Computed values

According to HSE06, Mo (-2.4% [001] uniaxial strain) has a density of states within about 0.2 eV of the Fermi level of 0.430 states/eV per atom and a mean Fermi velocity of 10.18 10⁵ m/s.

According to HISS, ZrAlNi6 (P4/mmm) (on the lattice of ZrCoNi6) has a density of states within about 0.2 eV of the Fermi level of 0.277 states/eV per atom.

According to PBEsol, Cr4Cu2CN (Pmm2) (+0.75% [001] uniaxial strain) (remark: doubtful) has a density of states within about 0.2 eV of the Fermi level of 0.738 states/eV per atom, a spin polarisation near the Fermi level of -1.86 %, a largest spin moment on one atom of 0.733 μB, an energy relative to the unstrained cell of 0.698 meV/atom and a uniaxial stress, positive in tension of 2.792 GPa.

At the PBEsol level, AuSnP (gold tin phosphide) (C2) (constrained to the AuSnAs lattice) shows a density of states within about 0.2 eV of the Fermi level of 0.126 states/eV per atom.

According to MS1, intermetallic TiNi2Ga (P4/mmm) (biaxial ε∥ = -1.6%, (001) plane) has a density of states within about 0.2 eV of the Fermi level of 0.686 states/eV per atom, a mean Fermi velocity of 3.763 10⁵ m/s, an energy relative to the unstrained cell of 2.722 meV/atom and a mean in-plane stress, positive in tension of -2.561 GPa.

At the r2SCAN+rVV10 level, MoTiGaC (P-3m1) (on the lattice of MoCrGaC) shows a density of states within about 0.2 eV of the Fermi level of 0.286 states/eV per atom.

According to HSE06, intermetallic CoIn6 (P4/mmm) ([100] axis strained by +2%, remaining dimensions unchanged) has a density of states within about 0.2 eV of the Fermi level of 0.484 states/eV per atom, an energy relative to the unstrained cell of 2.850 meV/atom and a uniaxial stress, positive in tension of 1.835 GPa.

According to r²SCAN, Ti3Co2NiSi3 (titanium cobalt nickel silicide) (P3m1) (constrained to the Hf3Co2NiSi3 lattice) has a density of states within about 0.2 eV of the Fermi level of 0.436 states/eV per atom.